Formula & Space group & Method & Remark & Maximum atomic magnetic moment μ$_{max}$ [Bohr magnetons] & μ_0M_s [T] & Lowest energy among non-FM spin configurations, referenced to FM [meV per magnetic atom] \\
\hline
Mg12Ni5Ti2O21 & C2 & r2SCAN meta-GGA & the magnetic order is undecided & 1.64 & 0.06 & -2 \\
CmSb$_{12}$As$_{11}$Te$_{36}$ & Cm, no. 8 & r2SCAN+rVV10 & the magnetic order is undecided & 6.87 & 0.04 & 0.0 \\